Q: What does PBEsol give for tetragonal InNiAuMn (P4/nmm)?
A: The net spin moment is 1.01 μB per atom.

Task: estimate the PBEsol result for rhombohedral TaCrN2 (R-3m).
Answer: net spin moment 0.43 μB per atom

Q: What does PBE give for NaLaVO4 (I4mm) (+5.4% shear strain between [001] and [100])?
A: The net spin moment is 0.11 μB per atom.

Q: What does PBE give for hexagonal Ni6Ta7C8 (P6/m)?
A: The net spin moment is 0.00 μB per atom.

Q: What does PBE give for hexagonal Sn2Mn3Ti3 (P-6m2) ([0001] axis strained by +1%, remaining dimensions unchanged) (remark: doubtful)?
A: The net spin moment is 0.69 μB per atom.

Task: estimate the LAK result for rhombohedral CuCrS2 (copper chromium disulfide) (R3m) (biaxial ε_∥ = +1%, (0001) plane).
Answer: net spin moment 0.75 μB per atom

Q: What does PBE give for hexagonal SmTe (samarium monotelluride) (P63/mmc) (NiAs-type input structure)?
A: The net spin moment is 3.00 μB per atom.

Q: What does SCAN give for orthorhombic V3NbO8 (Cmmm)?
A: The net spin moment is 0.33 μB per atom.